HSE06-D3(BJ)//r²SCAN+rVV10 gives the reaction O-SiH2(NEt2)* + H → O-SiH2(NEtCHMe)* + H2 (hydrogen abstraction by a radical; following O-H* + SiH2(NEt2)2 → O-SiH2(NEt2)* + HNEt2; the grafted Si is bonded to one O of the surface) on α-cristobalite SiO2(101) surface with 4.9 single silanol groups/nm² (1.63 nm² surface cell) (remark: not checked against measurements) an Ea (from the adsorbed state) of 0.06 eV, an ETS relative to the separated reactants of 0.11 eV, a reverse energy barrier from the product state before desorption of 0.54 eV and a maximum rise in energy from any state to a later one on the full reaction and desorption profile of 0.11 eV.

BEEF-vdW on rev-vdW-DF2 geometries gives an ordered monolayer of the alcohol C12H26O (R-OH → RO* + H*, R = dodecyl, H* on a surface anion) on (001) face of bare monoclinic WO3 (2-molecule cell, 3.69 molecules/nm²) (remark: not checked against measurements; protons moved, so the layer isn't quite the equation's product) an average reaction energy per adsorbate (uncoated surface and gas as reference, negative = favourable) of -1.59 eV.

ωB97M-V/SMD//B3LYP-D4 gives TS3 for Mo–O cleavage by HCl in the MoO3 cluster model MoO2(OH)-OMoO2OH in aqueous solution (3 further explicit waters, etchant at 1 mol/L, its parts already together, a path on which the metal first binds the new group; at this point: Mo-O breaks) a Wiberg bond index (WBI) for the Mo-O bond to the departing group of 0.05, an intrinsic atomic orbital partial charge on the central molybdenum atom of 1.77 e and an intrinsic atomic orbital (IAO) charge of the departing oxygen of -0.83 e.

ωB97M-V//ωB97X-D3(BJ) predicts that the gas-phase dissociative electron attachment e⁻ + SnH3I → SnH3 + I⁻ (remark: not checked against measurements) has a thermodynamic energy threshold E_thr at 0 K of -0.24 eV.

r²SCAN gives the Si-rich antiphase boundary on (0 0 1) with displacement vector 1/3[0 0 1] in C11b MoSi2 a r_max of the interstitial voids (to the nearest nucleus) of 1.76 Å.

HSE06 predicts that an O atom (bonded to 2 Zn at 1.85 to 1.89 Å and 1 In at 2.01 Å; 2.8 Å from the defect's centre; 0.2 Å into the amorphous InGaZnO4 from the interface) at an O vacancy with added F (charge +1; 2.6 Å into the amorphous InGaZnO4 from the interface) in a stack of amorphous HfO2 film on amorphous InGaZnO4 (remark: one small model of the interface; includes a wider rearrangement of the stack) has an IAO partial charge on O in the ground state of -1.15 e.

HSE06 on r²SCAN+rVV10 geometries gives a 4-layer stack of BN in Ab Bc Ab Bc stacking (stacking written from the bottom layer up, anion sites capitalized, field D/ε0 applied normal to the layers, positive toward the top, no relaxation in the field, top vacuum referenced to bottom vacuum after subtracting the applied potential ramp) (remark: not checked against measurements) a step in electrostatic potential at an applied E-field of -2 V nm⁻¹ of -1501.6 mV, a step in electrostatic potential at an applied E-field of 0 V nm⁻¹ of 109.6 mV and a step in electrostatic potential at an applied E-field of 2 V nm⁻¹ of 1722.0 mV.

r²SCAN predicts that the Σ99 (771)[1-10] symmetric tilt grain boundary in diamond-cubic C (remark: not checked against measurements; a lower structure may exist; the work of separation may be too high; may not be converged) has a W_sep (work of separation) of 7.40 J/m2.